Computed values

Formula  Symmetry  System  Method  Remark  Result  observed
MgGeO3(100) surface  C2/m  12.4 Å thick film  RPBE  -  VBM depth below vacuum 7.64 eV  -
Ti4CN3  Pmmm  neutral nitrogen on the carbon site, supercell of 32 atoms  LDA  -  average outward displacement of the defect's nearest neighbors 0.013 angstrom; maximum host-atom displacement Δr_max 0.015 angstrom  -
Cu6HfFeSb4 (copper hafnium iron antimonide)  I4mm  -  PBE  -  formation energy per atom 0.05 eV/atom  -
ordered Sn0.5Ge0.5Se2  C2/m  free-standing 2D crystal, 2-layer-thick film  PBE+D3(BJ)  -  mean nearest-neighbour (NN) spacing 2.611 angstrom; out-of-plane distance between the outermost atoms 9.055 angstrom; average spacing between neighboring layers 5.919 angstrom  -
ordered Sn0.5Ge0.5  Imm2  -  r2SCAN  doubtful  average DOS within approximately ±0.4 eV of the Fermi level 0.094 states/eV per atom  -
Nb2VB3 (niobium vanadium boride)  I4/mmm  -  LDA  -  crystallographic density Dx 6.740 g/cc; mean nearest-neighbour (NN) spacing 2.179 angstrom; unit-cell parameter a 3.155 angstrom; cell length c 13.33 angstrom; mean separation ⟨d⟩ between vanadium and its 6 closest neighbors 2.206 angstrom; mean separation ⟨d⟩ between niobium and its 6 closest neighbors 2.239 angstrom  -
La2GaAl2As  Imm2  -  r2SCAN  doubtful: it includes the strain energy of another functional's geometry  formation energy per atom -0.85 eV/atom  -
ordered AlAs0.25P0.75  P-43m  -  PBEsol+D3(BJ)  -  Vickers hardness predicted by an empirical model 6.660 GPa; aggregate compressional wave velocity VP 7.247 km/s; transverse acoustic velocity vT in polycrystalline form 3.978 km/s; Debye temperature from elastic constants 482.1 K  -
MgCdSSe  R3m  -  PBEsol  -  atomic volume 25.3 Å^3/atom  -
Cu2ZnSnS4 (copper zinc tin sulfide)  I-4  gold incorporated on the zinc sublattice, on 1 of 4 sublattice sites  RPBE+D3  doubtful: it includes the strain energy of another functional's geometry  substitution energy 1.99 eV  -
TiBr3Cl  C2  -  r2SCAN+D3(BJ)  -  atomic volume 28.3 Å^3/atom  -
NbMoS4 (niobium molybdenum sulfide)  Cm  free-standing 2D crystal, 2-layer-thick film  LDA  -  electron work function 6.36 eV  -
fluorite-type CoSi2  Fm-3m  -  rev-vdW-DF2  -  average DOS within approximately ±0.4 eV of the Fermi level 0.350 states/eV per atom  -
PdPtNi2Ge2Si2  Pm  -  revTPSS  doubtful: it includes the strain energy of another functional's geometry  enthalpy of mixing ΔH_mix from the Pmn21 end members PdNiGeSi and PtNiGeSi 0.056 meV per atom  -
Cs2SnBr3Cl3  Fmm2  -  PET-OMat-S (machine-learned potential)  -  VRH shear modulus G 4.07 GPa; VRH-averaged elastic modulus E 10.48 GPa; highest Γ-point phonon frequency of the simulation cell 269.3 cm-1; enthalpy of mixing ΔH_mix from the Fm-3m end members Cs2SnCl6 and Cs2SnBr6 3.067 meV per atom; Poisson's ratio from the Hill-averaged bulk and shear moduli 0.289; aggregate compressional wave velocity VP 1.948 km/s  -
Nb2W2S5Se3  Pm  -  PET-OMat-S (machine-learned potential)  doubtful: it includes the strain energy of another functional's geometry  formation energy per atom -0.81 eV/atom  -
ordered In0.5Ga0.5Se  P-6m2  -  PBE+D3(BJ)  -  theoretical max. energy gap near EF 0.537 eV; theoretical occupied-unoccupied gap 0.537 eV  -
ordered Sc0.5In0.5N  P4/mmm  -  MACE-MPA-0 (machine-learned potential)  -  VRH shear modulus G 115.4 GPa; VRH-averaged elastic modulus E 285.4 GPa; elastic stiffness coefficient c11 362.9 GPa; elastic stiffness coefficient c12 75.88 GPa; elastic stiffness coefficient c13 110.8 GPa; elastic stiffness coefficient c33 306.9 GPa  -
Ir2Ni intermetallic  P-3m1  (0001) slab, 19.2 Å thick film  PBE  -  mean nearest-neighbour (NN) spacing 2.584 angstrom; geometric slab thickness excluding atomic radii 16.88 angstrom; separation of the closest pair of atoms 2.562 angstrom  -
K2Sn2CTe  P3m1  -  PET-OMat-S (machine-learned potential)  -  elastic stiffness coefficient c44 9.11 GPa  -
Al3As2Sb  P3m1  -  mBJ  -  theoretical max. energy gap near EF 1.393 eV; theoretical occupied-unoccupied gap 1.393 eV  -
β-Si3N4(0001) surface  -  7.3 Å thick film  PBEsol  -  EA 3.92 eV  Si3N4 (amorphous): electron affinity = 2.1 eV
Cd2AsBr  P3m1  neutral arsenic on the cadmium site (4-fold site), 36-site supercell, all Δμ = 0 relative to the elemental phases  PBEsol  -  defect formation enthalpy ΔHf 0.74 eV  -
LaRhGe3 (lanthanum rhodium germanide)  Fmm2  at a (110) biaxial strain of +1.2%, indices referred to the ordered structure's axes  AM05  -  average DOS within approximately ±0.4 eV of the Fermi level 0.333 states/eV per atom  -
NiNbO4 (nickel niobium oxide)  P2/c  (001) slab, 5.0 Å thick film  PBEsol  -  total magnetic moment per atom 0.17 μB/atom  -
ordered Zr0.25Hf0.75O2(100) surface  Cmmm  6.8 Å thick film  r2SCAN  -  surface energy per unit area 0.96 J/m²  -
MoP (molybdenum phosphide)  P-6m2  -  PET-MAD-S 1.6 (machine-learned potential)  -  formation energy per atom -0.70 eV/atom  -
WMo3S2Se6  Cm  neutral molybdenum monovacancy (site 3 of 3), 24-site supercell, all Δμ = 0 relative to the elemental phases  SCAN  doubtful: it includes the strain energy of another functional's geometry  defect formation enthalpy ΔHf 5.14 eV  -
Zn4S3Se  P3m1  As substituting for S (site 3 of 3), 8.33% As  PBEsol  -  theoretical max. energy gap near EF 1.346 eV; theoretical occupied-unoccupied gap 0.000 eV  -
Na2ClF  P4/mmm  -  SevenNet-0 (machine-learned potential)  -  atomic volume 18.7 Å^3/atom  -
RhPtPb4 intermetallic  I422  -  PBE  -  unit-cell parameter a 6.951 angstrom; cell length c 5.889 angstrom; crystallographic density Dx 13.15 g/cc; mean nearest-neighbour (NN) spacing 2.975 angstrom; mean separation ⟨d⟩ between platinum and its 10 closest neighbors 2.981 angstrom  -
Cd2In3GaS8  C2  -  LDA  -  direction-averaged hole mass mh (harmonic mean) 0.452 mₑ  -